Q: What does the tool for HSE06 with many-body dispersion give for GaSiTe (R-3m) (scheme: MBD-FI, parts: layers)?
A: The exfoliation energy in HSE06 without a dispersion term is -1.9 meV/Å².